Calculated properties

compound, space group, theory, remark, ΔH_f [eV/atom]
ScTi2Cr3, "P4/mmm, #123", GGA-PBEsol, not the ground state, 0.22
PdSi2, "C2/m, #12", HSE06, doubtful: it includes the strain energy of another functional's geometry, -0.22
CaNiGe2, "Cmcm, #63", BLYP, doubtful: it includes the strain energy of another functional's geometry, -0.46
Ca2BiInS5, "Cmc2_1, #36", HSE06, -, -1.23